* CsNaAsCl6 (space group No. 149): r2SCAN+rVV10 mean atoms-in-molecules (AIM) charge on Cs 0.90 e, mean atoms-in-molecules (AIM) charge on Na 0.88 e, mean atoms-in-molecules (AIM) charge on As 1.56 e, mean atoms-in-molecules (AIM) charge on Cl -0.56 e
* Na4MnSn3S8 (space group R-3m): DFT-r2SCAN mean atoms-in-molecules (AIM) charge on Na 0.85 e, mean atoms-in-molecules (AIM) charge on Mn 1.28 e, mean atoms-in-molecules (AIM) charge on Sn 1.47 e, mean atoms-in-molecules (AIM) charge on S -1.14 e
* SrRhIrSn2 (space group No. 129): DFT-r2SCAN mean atoms-in-molecules (AIM) charge on Sr 1.42 e, mean atoms-in-molecules (AIM) charge on Rh -1.12 e, mean atoms-in-molecules (AIM) charge on Ir -1.01 e, mean atoms-in-molecules (AIM) charge on Sn 0.36 e
* BaSm2CoO5 (space group Immm): r2SCAN+U mean atoms-in-molecules (AIM) charge on Ba 1.55 e, mean atoms-in-molecules (AIM) charge on Sm 2.12 e, mean atoms-in-molecules (AIM) charge on Co 1.31 e, mean atoms-in-molecules (AIM) charge on O -1.42 e
* ZnSb2O4 (space group P42/mbc): DFT-r2SCAN mean atoms-in-molecules (AIM) charge on Zn 1.39 e, mean atoms-in-molecules (AIM) charge on Sb 1.90 e, mean atoms-in-molecules (AIM) charge on O -1.30 e
* Dy (space group Im-3m): DFT-r2SCAN mean atoms-in-molecules (AIM) charge on Dy 0.00 e
* LuIr3B2 (space group P6/mmm): DFT-r2SCAN mean atoms-in-molecules (AIM) charge on Lu 1.79 e, mean atoms-in-molecules (AIM) charge on Ir -0.64 e, mean atoms-in-molecules (AIM) charge on B 0.06 e
* Y2IrSi3 (space group No. 194): DFT-r2SCAN mean atoms-in-molecules (AIM) charge on Y 1.74 e, mean atoms-in-molecules (AIM) charge on Ir -2.09 e, mean atoms-in-molecules (AIM) charge on Si -0.47 e
* CuGa2AsTe2 (space group No. 119): r2SCAN+rVV10 mean atoms-in-molecules (AIM) charge on Cu 0.19 e, mean atoms-in-molecules (AIM) charge on Ga 0.71 e, mean atoms-in-molecules (AIM) charge on As -0.72 e, mean atoms-in-molecules (AIM) charge on Te -0.45 e
* Ga2Ge2O7 (space group C2/m): DFT-r2SCAN mean atoms-in-molecules (AIM) charge on Ga 2.04 e, mean atoms-in-molecules (AIM) charge on Ge 2.56 e, mean atoms-in-molecules (AIM) charge on O -1.31 e
* CaMg2Cu3 (space group No. 194): DFT-r2SCAN mean atoms-in-molecules (AIM) charge on Ca 1.33 e, mean atoms-in-molecules (AIM) charge on Mg 1.45 e, mean atoms-in-molecules (AIM) charge on Cu -1.41 e
* Fr2PoBr4Cl2 (space group No. 139): r2SCAN+rVV10 mean atoms-in-molecules (AIM) charge on Fr 0.87 e, mean atoms-in-molecules (AIM) charge on Po 1.76 e, mean atoms-in-molecules (AIM) charge on Br -0.56 e, mean atoms-in-molecules (AIM) charge on Cl -0.64 e
* La2FeAl3 (space group P63/mmc): DFT-r2SCAN mean atoms-in-molecules (AIM) charge on La 1.09 e, mean atoms-in-molecules (AIM) charge on Fe -0.85 e, mean atoms-in-molecules (AIM) charge on Al -0.44 e
* V3OF11 (space group No. 1): r2SCAN+U+rVV10 mean atoms-in-molecules (AIM) charge on V 2.45 e, mean atoms-in-molecules (AIM) charge on O -0.79 e, mean atoms-in-molecules (AIM) charge on F -0.60 e
* BaTi6O11 (space group No. 36): r2SCAN+U mean atoms-in-molecules (AIM) charge on Ba 1.66 e, mean atoms-in-molecules (AIM) charge on Ti 2.13 e, mean atoms-in-molecules (AIM) charge on O -1.31 e
* Sr2Ni2Zn (space group No. 166): r2SCAN+rVV10 mean atoms-in-molecules (AIM) charge on Sr 0.86 e, mean atoms-in-molecules (AIM) charge on Ni -0.74 e, mean atoms-in-molecules (AIM) charge on Zn -0.22 e
* KCe(CO3)2 (space group C2/c): r2SCAN+U mean atoms-in-molecules (AIM) charge on K 0.89 e, mean atoms-in-molecules (AIM) charge on Ce 2.29 e, mean atoms-in-molecules (AIM) charge on C 2.36 e, mean atoms-in-molecules (AIM) charge on O -1.32 e
* RbZnIn2Br5 (space group I4/mcm): r2SCAN+rVV10 mean atoms-in-molecules (AIM) charge on Rb 0.85 e, mean atoms-in-molecules (AIM) charge on Zn 1.01 e, mean atoms-in-molecules (AIM) charge on In 0.74 e, mean atoms-in-molecules (AIM) charge on Br -0.67 e
* UPtSn (space group No. 189): DFT-r2SCAN mean atoms-in-molecules (AIM) charge on U 1.53 e, mean atoms-in-molecules (AIM) charge on Pt -1.59 e, mean atoms-in-molecules (AIM) charge on Sn 0.07 e
* HfCrAl (space group No. 38): DFT-r2SCAN mean atoms-in-molecules (AIM) charge on Hf 1.03 e, mean atoms-in-molecules (AIM) charge on Cr -0.61 e, mean atoms-in-molecules (AIM) charge on Al -0.42 e
* C9H10O3 (space group No. 4): r2SCAN+rVV10 mean atoms-in-molecules (AIM) charge on C 0.28 e, mean atoms-in-molecules (AIM) charge on H 0.12 e, mean atoms-in-molecules (AIM) charge on O -1.22 e
* Y3SnS2 (space group P-3m1): DFT-r2SCAN mean atoms-in-molecules (AIM) charge on Y 1.69 e, mean atoms-in-molecules (AIM) charge on Sn -1.68 e, mean atoms-in-molecules (AIM) charge on S -1.70 e
* C9H14F6N3P (space group No. 2): r2SCAN+rVV10 mean atoms-in-molecules (AIM) charge on C 0.41 e, mean atoms-in-molecules (AIM) charge on H 0.09 e, mean atoms-in-molecules (AIM) charge on P 3.99 e, mean atoms-in-molecules (AIM) charge on N -1.33 e, mean atoms-in-molecules (AIM) charge on F -0.83 e
* NbFe2B4 (space group Immm): DFT-r2SCAN mean atoms-in-molecules (AIM) charge on Nb 1.49 e, mean atoms-in-molecules (AIM) charge on Fe 0.53 e, mean atoms-in-molecules (AIM) charge on B -0.64 e
* La2RhIr3Ga4 (space group P-4m2): DFT-r2SCAN mean atoms-in-molecules (AIM) charge on La 1.66 e, mean atoms-in-molecules (AIM) charge on Rh -0.73 e, mean atoms-in-molecules (AIM) charge on Ir -1.39 e, mean atoms-in-molecules (AIM) charge on Ga 0.39 e
* As2TeSeI2 (space group No. 6): r2SCAN+rVV10 mean atoms-in-molecules (AIM) charge on As 0.49 e, mean atoms-in-molecules (AIM) charge on Te -0.02 e, mean atoms-in-molecules (AIM) charge on Se -0.38 e, mean atoms-in-molecules (AIM) charge on I -0.29 e
* Cu3FeS8 (space group No. 148): DFT-r2SCAN mean atoms-in-molecules (AIM) charge on Cu 0.67 e, mean atoms-in-molecules (AIM) charge on Fe 0.86 e, mean atoms-in-molecules (AIM) charge on S -0.36 e
* C17H14ClCuN5O2 (space group No. 2): r2SCAN+rVV10 mean atoms-in-molecules (AIM) charge on Cu 1.13 e, mean atoms-in-molecules (AIM) charge on C 0.36 e, mean atoms-in-molecules (AIM) charge on O -1.23 e, mean atoms-in-molecules (AIM) charge on N -1.34 e, mean atoms-in-molecules (AIM) charge on H 0.18 e, mean atoms-in-molecules (AIM) charge on Cl -0.64 e
* Ti4RhIn3 (space group No. 123): DFT-r2SCAN mean atoms-in-molecules (AIM) charge on Ti 1.01 e, mean atoms-in-molecules (AIM) charge on Rh -1.55 e, mean atoms-in-molecules (AIM) charge on In -0.84 e
* LaRh6Ge3As (space group No. 187): DFT-r2SCAN mean atoms-in-molecules (AIM) charge on La 1.57 e, mean atoms-in-molecules (AIM) charge on Rh -0.38 e, mean atoms-in-molecules (AIM) charge on Ge 0.19 e, mean atoms-in-molecules (AIM) charge on As 0.13 e
* VP2O7 (space group No. 2): r2SCAN+U mean atoms-in-molecules (AIM) charge on V 2.37 e, mean atoms-in-molecules (AIM) charge on P 3.91 e, mean atoms-in-molecules (AIM) charge on O -1.45 e
* Mn2Ni3Al (space group P-3m1): DFT-r2SCAN mean atoms-in-molecules (AIM) charge on Mn 0.58 e, mean atoms-in-molecules (AIM) charge on Ni -0.97 e, mean atoms-in-molecules (AIM) charge on Al 1.73 e